HISS gives an O vacancy near the interface of SiO2 on both polar faces of 4H-SiC (3.1 Å into the amorphous SiO2 from interface 1, the Si face, (0001), of 4H-SiC against SiO2, total charge 0, reaction: Si-Si + a free H atom → Si• + H-Si, or a bridge of H) (remark: one path at one site in one model; the reactants have a lower arrangement; not checked against measurements) an initial-state energy vs. neutral site plus a gas-phase H atom of 0.35 eV.